DFT results

Crystal	Space group	Case	Method	Remark	Result
4H-tin disulfide	-	substitutional manganese on the tin site (Mn_Sn), 1 in 18	r2SCAN+rVV10	-	net spin magnetisation per cell 3 μ_B; highest spin magnetic moment among all atomic sites 3.217 μ_B
HfZrTiS₆	-	substitutional chlorine on the sulfur site (Cl_S) (next to 2 Hf and 1 Zr) in a sheet, 8.33% Cl	TM	doubtful	net spin magnetisation per cell 0.333 μ_B; highest spin magnetic moment among all atomic sites 0.127 μ_B
Sr₂LaCoMnO₇	I4mm	substitutional fluorine on the oxygen site (F_O) (next to 1 Co and 1 Mn), 1 in 28	PBEsol	doubtful	net spin magnetisation per cell 18.74 μ_B
Sr₃Sn₂O₇	Cmcm	substitutional silver on the tin site (Ag_Sn), 1 in 8	LDA+U	-	net spin magnetisation per cell 0.985 μ_B; highest spin magnetic moment among all atomic sites 0.298 μ_B